Simulation summary

[ωB97M-V//r2SCAN+rVV10] TaCl₅/α-quartz SiO₂(0001), geminal silanol density 9.7 nm⁻², molecularly adsorbed at 0.70 per nm² (remark: the same calculation in r2SCAN+rVV10 missed its lab check): adsorption energy (negative if bound) = -1.09 eV
[RPBE-D3//r2SCAN+rVV10] CH₄ on chlorinated r-TiO₂(110) with terminal and bridging Cl densities of 2.6 and 2.6 nm⁻², molecularly adsorbed at 0.87 per nm² (remark: not checked against measurements; depends on the slab's thickness): adsorption energy (negative if bound) = -0.30 eV
[HSE06-D3//r2SCAN+rVV10] TaF₅ adsorption complex on Si₀.₅Ge₀.₅(100)-(2x1) at an hydrogen coverage of one atom per dimer atom, molecularly adsorbed at 0.82 per nm² (remark: not checked against measurements; one random arrangement of the alloy; counts from the monomer, though the vapour can be largely dimers): adsorption energy (negative if bound) = -0.67 eV
[rev-vdW-DF2//r2SCAN+rVV10] NH₂ adsorbed on the clean MgO(100) surface, molecularly adsorbed at 0.71 per nm² (remark: not checked against measurements): adsorption energy (negative if bound) = -0.72 eV
[ωB97M-V//r2SCAN+rVV10] InMe3 adsorbed on 4H-SiC(0001), with one H on each top Si atom, molecularly adsorbed at 1.02 per nm² (remark: not checked against measurements): adsorption energy (negative if bound) = -0.48 eV
[RPBE-D3//r2SCAN+rVV10] N₂H₄ on Si(100)-(2×1) with each dimer atom capped by a single H, molecularly adsorbed at 0.85 per nm² (remark: not checked against measurements): adsorption energy (negative if bound) = -0.26 eV
[rev-vdW-DF2//r2SCAN+rVV10] octafluorocyclobutane adsorbed on hydroxylated monoclinic HfO2(-111), with 2.3 terminal OH and 2.3 bridging OH per nm², molecularly adsorbed at 0.76 per nm² (remark: not checked against measurements): adsorption energy (negative if bound) = -0.39 eV
[HSE06-D3//r2SCAN+rVV10] MoF₆ on non-crystalline Si₃N₄ with surface densities of 4.3 NH₂ and 4.3 NH per nm², molecularly adsorbed at 0.86 per nm² (remark: not checked against measurements; the gap nearly closes, so it's sensitive to the cell and method; one small patch, and a learned potential made the glass; the surface is metastable, as it has a lower form; at best metastable, as a reacted form is lower in r2SCAN+rVV10): adsorption energy (negative if bound) = -1.15 eV
[RPBE-D3//r2SCAN+rVV10] Zr(NMe2)4 adsorbed on fluorinated monoclinic ZrO2(-111), with 18.0 F per nm², molecularly adsorbed at 0.75 per nm² (remark: not checked against measurements; the surface is metastable, as it has a lower form; a bond of the surface opens): adsorption energy (negative if bound) = -2.08 eV
[r2SCAN+rVV10//rev-vdW-DF2] CO₂* on Co/Si-terminated CoSi₂(110) (remark: the same calculation in rev-vdW-DF2 missed its lab check): adsorption energy (negative if bound) = -0.97 eV, formation energy (against H2O(g), CH4(g) and H2(g)) = 1.35 eV
[rev-vdW-DF2] IrCl(CO)₃/Ir(111) (remark: this method missed its lab check): adsorption energy (negative if bound) = -3.33 eV, formation energy (against Ir(s), CH4(g), H2O(g), HCl(g) and H2(g)) = 2.99 eV
[optB88-vdW//rev-vdW-DF2] AlCl₃* on Al/Ni-terminated NiAl(110) (remark: the same calculation in rev-vdW-DF2 missed its lab check): adsorption energy (negative if bound) = -1.73 eV, formation energy (against Al(s), HCl(g) and H2(g)) = -5.02 eV
[r2SCAN+rVV10//rev-vdW-DF2] AlI3 adsorbed on Mo(111) (remark: the same calculation in rev-vdW-DF2 missed its lab check): adsorption energy (negative if bound) = -5.09 eV, formation energy (against Al(s), HI(g) and H2(g)) = -7.93 eV
[HSE06-D3//r2SCAN+rVV10] HfCl₄(ads) on bare monoclinic-phase WO₃(001), molecularly adsorbed at 0.92 per nm² (remark: not checked against measurements): adsorption energy (negative if bound) = -1.29 eV
[HSE06-D3//r2SCAN+rVV10] XeF2 adsorbed on bare rutile SnO2(110), coverage 0.78 per nm², intact (remark: not checked against measurements; depends on the slab's thickness; at best metastable, as a reacted form is lower in r2SCAN+rVV10): adsorption energy (negative if bound) = -1.20 eV
[ωB97M-V//r2SCAN+rVV10] AlCl₃ adsorbed on fluorinated bixbyite In₂O₃(111) with 10.1 F per nm², molecularly adsorbed at 0.56 per nm² (remark: not checked against measurements; one of several forms of this termination; counts from the monomer, though the vapour can be largely dimers; a bond of the surface opens): adsorption energy (negative if bound) = -2.86 eV
[rev-vdW-DF2//r2SCAN+rVV10] H atom adsorbed on bare Cu₂O(111), coverage of 0.81 nm⁻² (remark: not checked against measurements; distant slab atoms move, so it may depend on the cell's size; the surface is metastable, as it has a lower form): adsorption energy (negative if bound) = -2.33 eV, adsorption energy (against half a free H2 molecule) = 0.10 eV
[vdW-DF2] N(ads) on bare Pt(111), atomic adsorption, coverage of 0.94 nm⁻² (remark: the same calculation in r2SCAN+rVV10 missed its lab check): adsorption energy (negative if bound) = -4.57 eV, adsorption energy (against half a free N2 molecule) = 0.55 eV
[rev-vdW-DF2] MoOBr₂* on the Mo/N-terminated β-Mo₂N(001) surface (remark: this method missed its lab check; some starts fell apart, so it may be short-lived): adsorption energy (negative if bound) = -4.87 eV, formation energy (against Mo(s), HBr(g), H2O(g) and H2(g)) = -3.94 eV
[rev-vdW-DF2//r2SCAN+rVV10] CrCp2 adsorbed on hydroxylated α-Al2O3(0001), with 15.3 bridging OH per nm², coverage 0.73 per nm², intact (remark: not checked against measurements): adsorption energy (negative if bound) = -0.67 eV
[rev-vdW-DF2//r2SCAN+rVV10] AlCl₃ on GaN(101̄0) with full NH₂ coverage of the top Ga atoms and full H coverage of the top N atoms (one per atom), molecularly adsorbed at 1.01 per nm² (remark: not checked against measurements; counts from the monomer, though the vapour can be largely dimers): adsorption energy (negative if bound) = -2.50 eV
[rev-vdW-DF2] SiH(NMe2)3 adsorbed on bare Cu(111), molecularly adsorbed at 1.14 per nm² (remark: the same calculation in r2SCAN+rVV10 missed its lab check): adsorption energy (negative if bound) = -0.91 eV
[optB88-vdW//rev-vdW-DF2] SiO adsorbed on Al/Co-terminated CoAl(110) (remark: the same calculation in rev-vdW-DF2 missed its lab check): adsorption energy (negative if bound) = -2.70 eV, formation energy (against H2O(g), SiH4(g) and H2(g)) = -1.48 eV
[HSE06-D3//r2SCAN+rVV10] acetylacetone (enol) adsorbed on bare Ge(100), with buckled dimers (p(2×2)), molecularly adsorbed at 0.78 per nm² (remark: the same calculation in r2SCAN+rVV10 missed its lab check): adsorption energy (negative if bound) = -1.27 eV
[rev-vdW-DF2] Al(CH₃)₂Cl on Al-terminated θ-CuAl₂(001) with 8.2 preadsorbed Cl atoms per nm², slab area 1.46 × 10⁻¹⁴ cm² per cell (remark: this method missed its lab check on clean surfaces; the surface itself rearranges): adsorption energy (negative if bound) = -0.42 eV
[r2SCAN+rVV10//rev-vdW-DF2] Si-terminated MoSi₂(101̄1) slab (hexagonal bulk structure) with SiF₃N(CH₃)₂ adsorbed (remark: the same calculation in rev-vdW-DF2 missed its lab check): adsorption energy (negative if bound) = -0.55 eV, formation energy (against CH4(g), NH3(g), SiH4(g), HF(g) and H2(g)) = -3.20 eV
[ωB97M-V//r2SCAN+rVV10] COS/monolayer MoS₂, freestanding, molecularly adsorbed at 0.72 per nm² (remark: not checked against measurements): adsorption energy (negative if bound) = -0.26 eV
[r2SCAN+rVV10//rev-vdW-DF2] AlH3(N(CH3)3) adsorbed on Al/Sc-terminated Al3Sc(111) precovered with 16.4 Al per nm², slab area 1.16 × 10⁻¹⁴ cm² per cell (remark: the same calculation in rev-vdW-DF2 missed its lab check on clean surfaces; the surface itself rearranges): adsorption energy (negative if bound) = -1.27 eV
[optB88-vdW//rev-vdW-DF2] CH3Cl adsorbed on Si-terminated ZrSi2(021) (axes c < a < b) (remark: the same calculation in rev-vdW-DF2 missed its lab check): adsorption energy (negative if bound) = -0.50 eV, formation energy (against CH4(g), HCl(g) and H2(g)) = 0.33 eV
[HSE06-D3//r2SCAN+rVV10] EtOH adsorbed on diamond(100)-(2×1), with one H on each dimer atom, molecularly adsorbed at 0.99 per nm² (remark: not checked against measurements): adsorption energy (negative if bound) = -0.26 eV
[RPA@PBEsol//r2SCAN+rVV10] atomic N adsorbed on TiN(111), with a full layer of O in the places of the next N, and H on one O in three, coverage of 1.08 nm⁻² (remark: not checked against measurements; an idealized termination; a bond of the surface opens): adsorption energy (negative if bound) = -4.53 eV
[vdW-DF2] atomic H adsorbed on Co(0001), with a full layer of H in fcc hollows, coverage of 1.19 nm⁻² (remark: not checked against measurements): adsorption energy (negative if bound) = -1.80 eV, adsorption energy (against half a free H2 molecule) = 0.65 eV